Computed values

crystal; symmetry; system; method; remark; result
α-cristobalite SiO2(101) with 4.9 single silanols per nm²; -; "band of the C-C stretch of CH3 bonded to C (mixed with the rock of CH3 bonded to C; the higher in wavenumber of 2 such; one mode per cell) at the reacting site before the step O-Hf(NEtMe)(OH)2* + H2O → O-Hf(OH)3* + HNEtMe (earlier: Hf(NEtMe)4 binds at O-H and loses NEtMe as HNEtMe, then H2O replaces the grafted group's NEtMe with OH, releasing HNEtMe (twice)), 1.6 nm² cell"; PBEsol; -; average length of the stretching bonds 1.524 Å
amorphous Ga-Zn-O with Ga:Zn = 1:5; -; "O atom (bonded to 1 Ga and 3 Zn; to 1 Ga and 2 Zn without the defect; 2.74 Å from the defect) at an O vacancy holding two H (charge 0; as two H on metals; the missing O was bonded to 1 Ga and 3 Zn; nearest metals Ga at 1.6 Å, Zn at 2.1 Å, Zn at 2.2 Å, Zn at 3.0 Å and Zn at 3.5 Å)"; r²SCAN; "not checked against measurements; a learned potential made the glass; includes a lasting rearrangement of the glass; with the core hole its sign may differ"; "initial-state O 1s core-level shift (CLS) from the mean O binding energy in the defect-free film -0.05 eV; initial-state ΔBE(O 1s) vs. the same atom without the defect 0.17 eV"
interstitial H at the (110) twin boundary in monoclinic HfO2; -; charge +1, one solute atom per 1.15 nm²; PBEsol; "not checked against measurements; no finite-size charge correction"; interstitial segregation energy from bulk HfO2 at the lowest-energy segregation site (negative if exothermic) -0.23 eV
amorphous In-Ga-Zn oxide (In:Ga:Zn = 1:3:2); -; "O atom (bonded to 2 Ga and 1 Zn; 3.21 Å from the defect) at interstitial H (charge -1; as H on metal; nearest metals Ga at 1.8 Å, Zn at 1.8 Å, Zn at 2.8 Å, In at 2.9 Å and Ga at 3.1 Å)"; LAK on r2SCAN geometries; "such values missed their lab check; a learned potential made the glass; usually not the lowest form at this charge; the sign means little, as η is near 1"; ¹⁷O quadrupolar coupling constant C_Q -4.63 MHz
zinc-blende SiGe; F-43m; Sb–P complex (Sb_Si–P_Ge), an ordered alloy, charge +1, spin 1/2, about C3v symmetry, nucleus: Ge with 4 Si at 2.39 to 2.40 Å, 8.19 Å from the atom with the most spin, mean of 3 alike; r2SCAN on HSE06 geometries; -; Voronoi spin population of the atom 0.014 electrons
substitutional Zn on the Ru site at the Σ3 (111)[1-10] symmetric tilt grain boundary of CsCl-type RuAl; -; area per solute atom of 0.62 nm²; PBEsol; not checked against measurements; E_seg,min (from a substitutional site in bulk RuAl, negative if bound) -0.22 eV
bare Ge(100), with buckled dimers (p(2×2)); -; "surface Ge atom (bonded to 3 Ge, and to Mo of the adsorbate; 1.8 Å below the adsorbate-free surface's top heavy atom) beside the adsorbed product of the step MoO2Cl* → MoO2* + Cl* (earlier: MoO2Cl2 dissociates at its bond to Cl), coverage 0.78 per nm²"; PBEsol ΔSCF on r2SCAN+rVV10 geometries; "its lab check passed, but had no case like this; a 3p hole stands in for the 3d one; the product may have lower forms"; "Ge 3d5/2 binding energy (referenced to the vacuum level of the adsorbate-free surface, calibrated to one measured line) 33.58 eV; Ge 3d5/2 chemical shift referenced to the substrate's own Ge 3d5/2 line -0.24 eV"
gas-phase ligand exchange between Rh(hfac)(CO)2 and Al(CH3)2Cl yielding RhCl(CO)2 and Al(hfac)(CH3)2; -; hfac: hexafluoroacetylacetonate; PBE0-D3(BJ)//ωB97X-D3(BJ); not checked against measurements; enthalpy of reaction at 298 K -4.0 kJ/mol
gaseous Mo(EtCp)2; -; name: bis(ethylcyclopentadienyl)molybdenum; binary-encounter-Bethe (BEB) theory on G0W0 levels//ωB97X-D3(BJ); not checked against measurements; "total electron-impact ionization cross section at 50 eV 42.9 Å²; total electron-impact ionization cross section at 70 eV 44.4 Å²; total electron-impact ionization cross section at 100 eV 42.6 Å²; total electron-impact ionization cross section at 200 eV 33.2 Å²; total electron-impact ionization cross section at 500 eV 19.2 Å²; total electron-impact ionization cross section at 1000 eV 11.6 Å²"
amorphous In-Ga-Zn oxide (In:Ga:Zn = 1:4:1); -; "Ga atom (bonded to 5 O; 3.94 Å from the defect) at an O vacancy holding one H (charge -1; as H on metal; the missing O was bonded to 2 Ga and 1 Zn; nearest metals Zn at 1.6 Å, Ga at 1.7 Å, Ga at 1.9 Å, Ga at 3.2 Å and Ga at 3.2 Å)"; LAK on r2SCAN geometries; "such values missed their lab check; a learned potential made the glass; metals trap two of the electrons, and in HSE06 such forms are almost never as stable as charge +1"; ⁷¹Ga quadrupole coupling constant (C_Q) 9.9 MHz
hafnium zirconate; Pc; Sc–N complex (Sc_Hf–N_O), ferroelectric orthorhombic phase with alternating (001) planes of Hf and Zr, q = +2, at the O site neighboring 2 Hf at 2.04–2.13 Å and 1 Zr at 2.17 Å; r²SCAN; -; "Bader partial charge q on one oxygen atom lying 3.0 Å from the defect center -1.32 e; q_Bader(O) averaged over 3 atoms 3.2 Å from the defect center -1.33 e; Bader partial charge q on one zirconium atom lying 3.2 Å from the defect center 2.68 e; Bader partial charge q on one oxygen atom lying 3.3 Å from the defect center -1.33 e; Bader partial charge q on one oxygen atom lying 3.4 Å from the defect center -1.34 e; q_Bader(O) averaged over 2 atoms 3.5 Å from the defect center -1.33 e"
theta-Al2O3; C2/m; F on O's site next to Mg on Al's site, charge +1, spin 1/2, on the O site with 3 Al at a mean 1.83 Å and the Al site with 6 O at a mean 1.93 Å, about C1 symmetry, nucleus: O with 2 Al at 1.73 Å and 1 Mg at 1.93 Å, 2.82 Å from the atom with the most spin; r2SCAN on HSE06 geometries; "HSE06, which gave the structure, may spread the hole too far; in a test radical the isotropic part was over 25% off the all-electron value"; "¹⁷O isotropic hyperfine coupling constant -6.52 MHz; ¹⁷O anisotropic hfi parameter (A∥ − a)/2 -7.88 MHz"
Co substituting for Ru at the coincidence interface of RuAl(110) with Ti-terminated TiN(111); -; one solute atom per 1.64 nm², matched at 13:21 surface cells, rotated by 11.3°, TiN strained by 1.7% and -1.2%; r²SCAN; "not checked against measurements; an idealized interface, with no sites tried inside the TiN"; E_seg,min (from a substitutional site in bulk RuAl, negative if bound) -0.08 eV
SiH4* → SiH3* + H*, Co/Si-terminated CoSi(100), 1.3 iPr-amd nm⁻² precoverage; -; 1.56 nm² cell, iPr-amd: N,N'-diisopropylacetamidinate; harmonic transition-state theory on RPBE//rev-vdW-DF2; "the saddle has no imaginary mode on a rigid slab; the saddle is mainly another motion than the bond's breaking"; "log10(k_rev/s⁻¹) at 300 °C, per site at unit coverages 8.4; log10 of the unblocked reaction probability per gas-surface encounter at 300 °C (no blocking by the layer) -1.3"
boron impurity in the Σ = 5 (001) twist grain boundary of bcc tungsten; -; interstitial dopant, areal concentration 1.0×10¹⁸ m⁻²; r2SCAN + Landauer transport; "this method missed its lab check on pure metals' clean boundaries; may not be converged"; "impurity-induced excess boundary resistance (resistance × area) -0.24 fΩ m²; ASR (area-specific resistance) 1.77 fΩ m²; R̄ 61.0 %; Landauer–Büttiker conductance per unit area 0.3443 ×10¹⁵ S/m²"
monoclinic zirconium(IV) oxide; P2_1/c; Sr-on-Zr substitution, total magnetic moment 2 μB for q = +2 and 1 μB for q = +1, metastable configuration at q = +1; r²SCAN; "the same atoms are lower as another defect; one charge would lose its carrier to a band; the host itself traps this carrier about as well; this method missed its lab check"; "(+1/+2) level relative to the valence band maximum -0.19 eV; (+1/+2) level's depth below the conduction band minimum 4.34 eV"
fluorinated rutile GeO2(110), with 5.6 terminal F and 5.6 bridging F per nm²; -; recoil ejection of Ge from the surface, θ = 0° kick along the outward normal to Ge, 17.16 eV, anchored by 4 Ge-O and 2 Ge-F bonds, 1.96 Å below the highest atom, 1.07 nm² cell, 0 K, single trajectory; r2SCAN molecular dynamics; -; "net potential-energy increase ΔEp after 8.17 fs 2.88 eV; net potential-energy increase ΔEp after 18.05 fs 4.85 eV; net potential-energy increase ΔEp after 30.18 fs 7.12 eV; net potential-energy increase ΔEp after 42.24 fs 9.74 eV; net potential-energy increase ΔEp after 58.76 fs 11.85 eV; net potential-energy increase ΔEp after 76.75 fs 11.86 eV"
CuAu-ordered GaAlAs2; P-4m2; Sr-on-Al substitution, ordered alloy; DD-RSH-CAM; "a lower state may be missing; this method missed its lab check on levels"; "no-phonon line energy for electron trapping by the defect in charge state 0 1.33 eV; reorganization energy for electron capture by the q = 0 defect 0.27 eV; mean phonon energy ħω for electron capture at q = 0 20 meV; classical electron capture barrier ΔEb (initial charge 0) 1.05 eV; vertical emission energy for radiative electron capture by the 0 state 1.06 eV; free-to-bound emission linewidth at room temperature (electron capture in charge state 0) 0.28 eV"
reaction CO* → C* + O* on Al-terminated NiAl(100); -; -; RPBE//rev-vdW-DF2; -; "intrinsic activation energy of the surface step, from the adsorbed reactant 0.46 eV; ETS relative to the gas-phase reactant -0.64 eV"
product complex for the gas-phase ligand-exchange reaction InH(CH3)2 + AlH3 → InH2(CH3) + AlH2(CH3); -; spin singlet; ωB97M-V//ωB97X-D3(BJ); not checked against measurements; enthalpy minus the summed enthalpies of the isolated reactants, all at 298 K -138.2 kJ/mol
CCCH2CH2CH(O)CO adsorbed on Ir(100); -; -; rev-vdW-DF2; -; "net adsorbate charge (Bader partitioning of the electron density) -0.96 e; work function change upon adsorption at one adsorbate per 1.19 nm² -0.68 eV; wavenumber of the stiffest harmonic adsorbate mode 3005 1/cm"
MgZnO2; Pmc2_1; As-on-Mg substitution, ordered alloy; G₀W₀@r2SCAN + r2SCAN relaxation energies; "an unsure finite-size correction; the host's gap may be too narrow; not converged with the cell's size; not checked against measurements"; (+1/+3) level relative to the valence band maximum 2.15 eV
layered hexagonal (held flat) AlN with Ca on 16.7% of the cation sites and Si on 16.7% of the cation sites; -; clamped to the wurtzite phase's (0001) plane at 0% biaxial strain, one quasi-random Al32Ca8Si8N48 cell; r2SCAN+rVV10; the same calculation in HSE06 missed its lab check; theoretical electronic band gap (counting any defect levels) 3.02 eV
luzonite Ga3AlAs4; P-43m; interstitial Ti, an ordered alloy; HSE06; "a lower state may be missing; less sure for a partly filled d or f shell; this method missed its lab check"; "(+1/+2) level relative to the valence band maximum 0.63 eV; (+1/+2) level's depth below the conduction band minimum 1.05 eV"